GaN(10-10) clean surface, reaction NH2N(CH3)2(g) → NH2* + N(CH3)2* (dissociative adsorption; NH2 goes to the N atom and N(CH3)2 to the Ga atom) at two top atoms that face each other across a trough (bare Ga and bare N), 1.32 nm² cell
functional: r²SCAN+rVV10
transition-state interatomic distance of the N–N bond made in the reaction: 1.91 Å
transition-state interatomic distance of the N–Ga bond made in the reaction: 1.98 Å
TS bond length of the N–N bond that is cleaved: 2.05 Å
minimum possible magnitude of the imaginary frequency at the saddle point: 383 cm-1